Within DFT-PBEsol, ScMo5 [C2/m] (+0.75% biaxial strain in the (001) plane) (remark: without LO-TO splitting) is found to have a highest Γ-point phonon frequency of 290 cm⁻¹. Zr4InN2S [P-6m2] was studied in DFT-PBEsol, where its electrical resistivity at 300 K equals 29 μΩ·cm. BeZnSe2 [P-4m2] (-2% [001] uniaxial strain) was studied in DFT-r2SCAN, where its cell volume per atom equals 20 Å³ per atom. Within Stillinger-Weber (force field), Cd2Zn2SSe3 [P3m1] is found to have a frequency of the lowest Γ-point optical mode (negative values denote imaginary frequencies) of 51.88 cm⁻¹. Within DFT-r2SCAN, CoPt [Pmma] (remark: not the ground state) is found to have an a-axis length of 4.303 Å, a unit cell dimension b of 2.698 Å, a length of lattice vector c of 4.630 Å, a density of 15.69 g/cm3 and a mean nearest-neighbor separation of 2.604 Å. When CoPt (P4/mmm) is measured, the density is 15.7 g/cm³ (permanent-magnet alloy, 76.7 wt% Pt). MoTa2V3C3 [P3m1] was studied in DFT-PBEsol (remark: without LO-TO splitting), where its highest Γ-point phonon frequency equals 677 cm⁻¹. Within r2SCAN+SOC, TiTa2Al4 [I4/mmm] (remark: doubtful: the average over energy may be far from the value at the Fermi level itself, and can even change the other way) is found to have a density of states within about 0.2 eV of the Fermi energy of 0.346 states/eV per atom. KInO2 [R3m] (on the lattice of KScO2) was studied in RS-DDH, where its calculated E_gap equals 4.9 eV. wurtzite aluminum arsenide [P6_3mc] was studied in PET-MAD-S 1.6 (machine-learned potential), where its isotropic average of the lattice thermal conductivity tensor at 300 K equals 88.88 W m-1 K-1, its κL (⊥ c, 300 K) equals 88.44 W m-1 K-1, its phonon thermal conductivity along the c-axis at 300 K equals 89.77 W m-1 K-1 and its average κL at 300 K (isotopically pure) equals 88.88 W m-1 K-1. Experiment gives AlAs (F-43m) a thermal conductivity of 0.8 W/(cm K) (300 K). Experiment gives AlAs (sphalerite, F-43m) a thermal conductivity of 84 W/(m K) (300 K). Experiment gives AlAs (zincblende, F-43m) a thermal conductivity of 91 W/(m K) (298 K). Within DFT-HSE06, Fe2InB2 [Cmmm] (remark: not the ground state) is found to have a frequency of the lowest Γ-point optical mode (negative values denote imaginary frequencies) of 108.7 cm⁻¹. Within DFT-HSE06, LiIrSe2 [R-3m] is found to have an elastic stiffness constant C13 of 32.83 GPa, an elastic stiffness constant C33 of 62.79 GPa, an elastic stiffness constant C44 of 12.86 GPa, a VRH Poisson's ratio of 0.311, a longitudinal wave speed cL in a polycrystal of 3.511 km s⁻¹ and a transverse elastic wave velocity in the polycrystal of 1.838 km s⁻¹. Within WC, In2Ga3AlP6 [P-4m2] is found to have a cell volume per atom of 22 Å³ per atom. Within DFT-PBEsol, MgHfF6 [Fm-3m] is found to have a static dielectric constant of 5. CaLaPrZn [I4/mmm] was studied in PBEsol+SOC, where its net magnetization equals 0.7 μ_B/atom. Within DFT-PBEsol, Hf2TaV3C4 [C2] (remark: doubtful: it relaxed to a cell whose proportions differ from the given one's by over 8%) is found to have a density of states within about 0.4 eV of the Fermi energy of 0.370 states/eV per atom, a shear modulus (VRH average) of 147.6 GPa, a VRH-averaged elastic modulus E of 361.1 GPa, an ω_max(Γ) of the simulation cell of 779.2 cm⁻¹, an energy relative to the composition-weighted average of HfV2C2 and HfTa2C2 in their Immm forms of 20.81 meV/atom and a VRH Poisson's ratio of 0.223. Mg3HgS4 [Cmmm] was studied in DFT-PBEsol (remark: without LO-TO splitting), where its highest Γ-point phonon frequency equals 320 cm⁻¹. SrCaNi2Ag2Si4 [C222] was studied in LDA (VWN) (remark: doubtful: it includes the strain energy of another functional's geometry), where its energy relative to the composition-weighted average of CaNiAgSi2 and SrNiAgSi2 in their I-4m2 forms equals 4.063 meV/atom. Sc2HfAu2 [P-3m1] was studied in HSEsol, where its cell volume per atom equals 21 Å³ per atom. ZrAgZnIn [Cmm2] was studied in DFT-HSE06, where its cell volume per atom equals 19 Å³ per atom. Within DFT-r2SCAN, Ag2Al5 [C2/m] (on the lattice of Co2Al5) is found to have a λep of 0.305 and an average distance an electron travels between collisions at 300 K of 17.63 nm. Within N12-SX, Sn3Se4TeS [Cm] is found to have a calculated Eg^dir of 1.379 eV. Within DFT (LDA), Zn4HgSTe4 [R3m] is found to have a cell volume per atom of 27 Å³ per atom. Ba3MgN [Pm-3m] was studied in DFT-HSE06, where its formation enthalpy equals -0.2 eV/atom. BaScSiF [P4/nmm] was studied in DFT-PBEsol (remark: without LO-TO splitting), where its highest Γ-point phonon frequency equals 311 cm⁻¹.